| Crystal | Space group | System | Functional | Remark | Result |
|---|---|---|---|---|---|
| gaseous trimethylarsine (AsMe3) | - | C atom (bonded to 3 H and As; one of 3 alike), free molecule | HSE06 ΔSCF on r2SCAN+rVV10 geometries | its lab check passed, but lacked some of these elements | vacuum-referenced C 1s core-level binding energy calibrated against one experimental peak 290.09 eV; C 1s binding energy shift relative to C bonded to 4 H in gas-phase CH4 -0.75 eV |
| non-crystalline In–Ga–Zn oxide with [In]:[Ga]:[Zn] = 2:1:2 | - | Zn atom (with a share of the trapped electrons; neighbours O at 2.01 and 2.02 Å; nearest metal In at 2.87 Å; 1.52 Å from the defect) at an O vacancy (charge 0; the missing O was bonded to 2 In, 1 Ga and 1 Zn; nearest metals Zn at 1.5 Å, In at 1.9 Å, Ga at 2.5 Å, In at 2.6 Å and Zn at 3.1 Å) | LAK ΔSCF on r2SCAN geometries | not checked against measurements; a learned potential made the glass | XPS chemical shift ΔE_b of the Zn 2p level relative to its mean in the defect-free film 0.31 eV |
| clean Cu(111) | - | reaction Mo(NMe2)4 → C8H23MoN4* + H* (by C-H scission; Mo(NMe2)4 = tetrakis(dimethylamido)molybdenum), cell footprint 0.88 nm² | optB88-vdW//r2SCAN+rVV10 | r2SCAN+rVV10 missed its lab check on barriers; crowded by its periodic images | ΔE‡ (from the adsorbed state) 0.78 eV; ΔE_TS (vs. separated reactants) -0.63 eV |
| isolated system of one neutral strontium atom and one neutral cadmium atom | - | lowest unrestricted SCF solution located | scalar-relativistic r2SCAN | - | excess of α over β electrons at an interatomic distance of 0.8 Å 2; excess of α over β electrons at an interatomic distance of 0.9 Å 2; excess of α over β electrons at an interatomic distance of 1 Å 2; excess of α over β electrons at an interatomic distance of 1.1 Å 2; excess of α over β electrons at an interatomic distance of 1.2 Å 2; excess of α over β electrons at an interatomic distance of 1.3 Å 2 |
| bare TiN(100) | - | reaction [C6H5N]H* + Hf(NMe2)4 → [C6H5N]Hf(NMe2)3* + HNMe2 (Hf(NMe2)4 = tetrakis(dimethylamido)hafnium) at a full inhibitor layer of aniline (bound by aniline → C6H6N* + ½ H2; 4.5 per nm²), less one molecule per cell,, 1.78 nm² cell, gas at 10 Pa | transition-state theory on r2SCAN+rVV10 | not checked against measurements; from a constrained structure, not a true saddle; with estimated vibrations | activation energy for reaction out of the adsorbed state from the Arrhenius equation at 250 °C 1.28 eV; log10 A (s⁻¹), reaction from the adsorbed state, 250 °C 7.8; log10 of the forward rate constant from the adsorbed state (s⁻¹) at 250 °C -4.6; decadic logarithm of the reverse reaction rate constant, k in s⁻¹, at 250 °C 12.1; log10 of the reaction probability per impingement at T = 250 °C -18.1 |
| Zr(NMe2)4 adsorbed on amorphous Al2O3 with 7.2 F per nm² | - | non-dissociative adsorption, θ = 0.45 nm⁻² | HSE06-D3//r2SCAN+rVV10 | not checked against measurements; one small patch, and a learned potential made the glass; the surface is metastable, as it has a lower form; a bond of the surface opens | adsorption energy, defined as E(adsorbate/surface) − E(surface) − E(free adsorbate) -3.06 eV |
| bond cleavage in Ta(NH2)Cl3* yielding Ta(NH2)Cl2* + Cl* on ε-TaN(10-11) terminated by N atoms | - | - | r2SCAN+rVV10//rev-vdW-DF2 | the same calculation in rev-vdW-DF2 missed its lab check; no saddle was found on the path | energy barrier of the proposed pathway from the adsorbed reactant 0.00 eV |
| C2H5(ads) → CH3CH(ads) + H(ads) on the Pt(111) surface | - | - | rev-vdW-DF2 | - | d(C–H) at the transition state for the bond being cleaved 1.51 angstrom; ν_imag of the transition state (magnitude, slab frozen) 709 1/cm; transition-state net Bader charge of the adsorbate 0.09 e; change in forward activation energy on including zero-point energy -0.14 eV |
| β-Ga2O3 | - | Fe at an interstitial site | DD-RSH-CAM | a lower state may be missing; the carriers may be the host's own; a charge may not be stable; a further charge may be stable; this method missed its lab check | highest stable charge state 5 e |
| polar orthorhombic ZrO2 (space group 29) with cation-site La at 6.25% and compensating O vacancies on 1.56% of the O sublattice | - | (111) film, biaxial strain ε = -2%, one quasi-random cation arrangement in a Zr30La2O63 cell | r2SCAN+rVV10 | - | mean q_B(La) 2.14 e; mean q_B(Zr) 2.68 e; mean q_B(O) -1.34 e |
| gas-phase reaction W(CO)5(PEt3) → W(CO)4(PEt3) + CO | - | - | a collision-limit estimate on ωB97M(2)//PBE0-D3(BJ) | not checked against measurements | log10(k∞,max/s⁻¹) at 200 °C -2.4; log10(k∞,max/s⁻¹) at 300 °C 1.2; log10(k∞,max/s⁻¹) at 400 °C 3.7 |
| α-cristobalite SiO2(101) with 4.9 single silanols per nm² | - | reaction O-H* + SiMe(OMe)3 → O-SiMe(OMe)2* + MeOH (first ligand exchange), 1.63 nm² cell | transition-state theory on ωB97M-V//r2SCAN+rVV10 | r2SCAN+rVV10 missed its lab check on barriers; a higher saddle may lie on the way | log10 k_ads→TS (k in s⁻¹) at 100 °C -4.3; log10 k_ads→TS (k in s⁻¹) at 200 °C -1.0; log10 k_ads→TS (k in s⁻¹) at 300 °C 1.1; log10 k_ads→TS (k in s⁻¹) at 400 °C 2.6 |
| SiI2 adsorbed on the Si-terminated NbSi2(10-12) surface | - | - | detailed balance with unit sticking on rev-vdW-DF2 | this method missed its lab check on binding energies; the surface itself rearranges; some starts fell apart, so it may be short-lived | log10 k_des(200 °C) in s⁻¹ -7.7; log10 k_des(300 °C) in s⁻¹ -3.4; log10 k_des(400 °C) in s⁻¹ -0.4 |
| near-interfacial V_O in an amorphous HfO2/Al2O3 bilayer, both layers amorphous | - | interface 2, depth 1.7 Å into a-HfO2, CN(Al) = 1, CN(Hf) = 2 | HSE | one site in one model | M_tot (spin) for charge state +2 0.00 μ_B; minimum Al-Hf distance across the vacancy (q = +2) 3.34 angstrom |
| wurtzite-type GaN with yttrium substituted on 8.33% of the cation sites | - | (0001) film, biaxial strain ε = +2%, one quasi-random cation arrangement in a Ga44Y4N48 cell | r²SCAN | not checked against measurements | piezoelectrically stiffened longitudinal sound velocity along the c axis 7.38 km s⁻¹ |
| short-circuited IrO2(100)/Pca2_1-Hf0.5Zr0.5O2(001)/IrO2(100) heterostructure with each electrode terminated by its O plane | - | 8 cation planes thick, ordered alloy, rutile IrO2 strained to fit the film, abrupt single-domain model, polarization counted from cubic fluorite, planes counted from the interface that the polarization points away from | r2SCAN+rVV10 | not checked against measurements; the film became distorted at an interface | mean Bader charge per cation in cation plane 1 2.65 e; mean Bader charge per cation in cation plane 2 2.67 e; mean Bader charge per cation in cation plane 3 2.68 e; mean Bader charge per cation in cation plane 4 2.67 e; mean Bader charge per cation in cation plane 5 2.67 e; mean Bader charge per cation in cation plane 6 2.67 e |
| hexagonal ZnO (P63mc) with Lu substituting for 6.25% of the Zn atoms (2.6×10²¹ cm⁻³) | - | periodically doped with neutral impurities, r2SCAN cell parameters from before doping, excluding SOC | r²SCAN | the same calculation in HSE06 missed its lab check | Burstein–Moss shift of the undoped host at the same electron concentration in the rigid-band approximation 1.998 eV; rigid-band conductivity effective mass of the pure host at the same free-electron density 0.584 m_0; unscreened plasma energy of the undoped host in the rigid-band approximation at the same electron concentration 2.50 eV |
| ZrSi2 (zirconium silicide) | Cmcm | substitutional Ni (Ni_Zr) in the off-centre configuration | LAK + defect scattering theory | not checked against measurements | direction-averaged residual resistivity per atomic percent in the dilute limit 59.8 μΩ cm per at.% |
| SnSe2 on HfSe2 (antiparallel heterobilayer, AbC AcB → AbC BaC sliding) | - | atomic planes listed from the bottom, A/B/C for anions, layers strained to share one in-plane unit cell | HSE06-D3(BJ) on r2SCAN+rVV10 geometries | not checked against measurements | change in the electrostatic potential step (top vacuum minus bottom vacuum) -70.8 mV; switchable 2D polarization (half the absolute change in out-of-plane dipole moment per unit area) 0.313 pC/m |
| NiAl intermetallic | Pm-3m | free-standing (100) slab, 3 nm thick,, 21-atomic-layer slab, Al termination on both surfaces, 300 K, current ∥ [010], atomic-sphere projection | r²SCAN | - | layer-resolved ballistic conductance fraction (layer 1 from the top, Al plane) 1.4 %; layer-resolved ballistic conductance fraction (layer 2 from the top, Ni plane) 8.4 %; layer-resolved ballistic conductance fraction (layer 3 from the top, Al plane) 0.7 %; layer-resolved ballistic conductance fraction (layer 4 from the top, Ni plane) 8.1 %; layer-resolved ballistic conductance fraction (layer 5 from the top, Al plane) 0.8 %; layer-resolved ballistic conductance fraction (layer 6 from the top, Ni plane) 9.3 % |
| reaction N(CH3)2* + HI* → HN(CH3)2* + I* on Mo(110) | - | - | harmonic transition-state theory on optB88-vdW//rev-vdW-DF2 | the same calculation in rev-vdW-DF2 missed its lab check on barriers; probably too high; no saddle, as the path falls straight to the products | log10(k_f/s⁻¹) at 200 °C, per site at unit coverages 6.8; log10(k_f/s⁻¹) at 300 °C, per site at unit coverages 8.0; log10(k_f/s⁻¹) at 400 °C, per site at unit coverages 8.8; base-10 logarithm of the per-site reverse rate constant in s⁻¹ at 300 °C and unit coverages -5.3 |
| Ir(PF3)4(ads) → Ir(PF3)3(ads) + PF3(ads) on mixed-terminated (Al/Ir) IrAl(110) | - | - | RPBE//rev-vdW-DF2 | this method puts whole depositions too far uphill | Δ_rE for separately adsorbed species -2.62 eV |
| wurtzite-type GaN with yttrium substituted on 16.7% of the cation sites | - | (0001) film, biaxial strain ε = +1%, one quasi-random cation arrangement in a Ga40Y8N48 cell | DFT-LDA | not checked against measurements | kt² 8.0 % |
| Ce-doped polar orthorhombic ZrO2 (Pca2₁) with Ce on 9.38% of cation sites | - | unstressed, a single quasi-random Zr29Ce3O64 supercell, uniform P reversal in which polar and spacer layers trade places | GGA-PBEsol | not checked against measurements | energy barrier for polarization reversal 24.2 meV per formula unit; end-point energy difference of the switching path (final minus initial) at fixed dopant arrangement 0.0 meV per formula unit; spontaneous polarisation along c, taken as half the switched charge 49.4 μC/cm2 |
| a-Si3N4 with an areal density of 4.3 per nm² for NH2 and 4.3 per nm² for NH | - | reaction Ru(dmbd)(CO)3 → RuC9H10O3(NH2)* (in which the surface's Si-N bond parts, with what it took from the surface in brackets; Ru(dmbd)(CO)3 = tricarbonyl(2,3-dimethylbutadiene)ruthenium) at a full inhibitor layer of acetic acid (bound by AcOH + NH2* → C2H3O2* + NH3; 4.3 per nm²), cell footprint 1.16 nm² | ωB97M-V//r2SCAN+rVV10 | not checked against measurements; its edge-sharing tetrahedra may be unusually reactive; one patch of a glass that a learned potential made; the slab has a lower form | ΔE_TS (vs. separated reactants) 0.97 eV; ΔE‡ (from the adsorbed state) 1.76 eV; ΔE_TS, inhibited minus uninhibited surface, each at its best site -0.10 eV; final-state energy with products adsorbed, relative to reactants at infinite separation -0.52 eV |
| the Al vacancy on Al-terminated I4/mmm Al4Ca(101) | - | ideal cut, lowest-energy termination | RPBE | the same calculation in r2SCAN missed its lab check on pure metals' adatoms; this ideal face wouldn't be stable in equilibrium | migration barrier parallel to [010] 0.03 eV; total activation energy of diffusion (E_form + E_mig) in the [010] direction, stoichiometric crystal at 300 °C 0.46 eV; activation energy for migration across [010] 0.52 eV; Q_⊥ (E_f + E_m) for diffusion perpendicular to [010], stoichiometric crystal at 300 °C 0.95 eV |
| gas-phase dissociation Mo(iPrCp)2H → Mo(iPrCp)2 + H | - | - | PBE0-D3(BJ)//ωB97X-D3(BJ) | not checked against measurements | energy required to break the bond at T = 0 K 2.56 eV |
| Ru(0001) with a quarter monolayer of atomic oxygen adsorbed at hcp hollows in a (2×2) arrangement | - | surface Ru atom (bonded to O and 9 Ru, and to Ga of the adsorbate; 1.1 Å below the adsorbate-free surface's top heavy atom; one of 2 alike) beside reacted GaCl3 (split into ClGa (on Ru) and 2 × Cl (on Ru)), adsorption density 0.99 nm⁻² | r2SCAN on r2SCAN+rVV10 geometries | other products may be lower | Ru Bader charge (ground state) 0.17 e; QTAIM charge of Ru in the presence of the core hole, including the hole's charge -0.14 e |
| reaction SiH2I(g) + e⁻ → SiH2⁺(g) + I(g) + 2e⁻ | - | - | CCSD(T)//ωB97X-D3(BJ) | not checked against measurements | 0 K thermochemical threshold energy 11.29 eV |
| amorphous HfO2 with 6.7 OH per nm² | - | reaction APTES → Si(OEt)2(C3H8N)* + OEt* (with further changes of bonds; APTES = (3-aminopropyl)triethoxysilane), 1.19 nm² cell | rev-vdW-DF2//r2SCAN+rVV10 | r2SCAN+rVV10 missed its lab check on barriers; a lower path may exist; one patch of a glass that a learned potential made | ΔE‡ (from the adsorbed state) 0.89 eV; ΔE_TS (vs. separated reactants) -0.89 eV |
| amorphous indium-zinc oxide (1:2 In:Zn) | - | Zn atom (bonded to 3 O; to 4 O without the defect; 1.67 Å from the defect) at an O vacancy (charge 0; the missing O was bonded to 2 In and 2 Zn; nearest metals Zn at 1.7 Å, In at 1.8 Å, In at 2.1 Å, Zn at 2.9 Å and Zn at 3.5 Å) | r²SCAN | such values missed their lab check; a learned potential made the glass; it may ionize in a larger cell | QCC C_Q for Zn-67 14.5 MHz; quadrupole asymmetry parameter η 0.83 |
| reaction CF2CFCF2(g) → CF2CFCF(g) + F(g) | - | parent molecule: pentafluoroallyl radical | r2SCAN-D4//ωB97X-D3(BJ) | not checked against measurements | energy required to break the bond at T = 0 K 4.64 eV |